Within DD-RSH-CAM, Ba on In's site in ZnInGaO4 [R3m] (remark: a lower state may be missing; the carriers may be the host's own; a charge may not be stable; a further charge may be stable; this method missed its lab check) is found to have a highest stable charge of 1 e.
The reaction O-H* + Mo(PhEt)2 → O-Mo(PhEt)(PhEt·H)* (Mo(PhEt)2 = bis(ethylbenzene)molybdenum) at a full inhibitor layer of acetic acid (bound by AcOH + OH* → C2H3O2* + H2O; 3.4 per nm²), less one molecule per cell, on amorphous SiO2 with 4.1 OH per 100 Å² of surface (1.45 nm² of surface per supercell) was studied in r2SCAN+rVV10 (remark: an unconfirmed saddle; one patch of a glass that a learned potential made; the slab has a lower form), where its Bader charge of the reacting O atom at the transition state equals -1.51 e, its Bader charge of the reacting H atom at the transition state equals 0.40 e, its Bader charge of the reacting Mo atom at the transition state equals 1.40 e and its Bader charge of the reacting C atom at the transition state equals -0.22 e.